{"compound": "C26H38CuN4O8", "space_group": "P1", "method": "r2SCAN+rVV10", "hole mass (at 2° from b) [m_e]": 41}
{"compound": "trigonal VTiCl6", "space_group": "No. 162", "method": "r2SCAN+U+rVV10", "hole mass (in the ab plane) [m_e]": 30, "hole mass (along c) [m_e]": 43}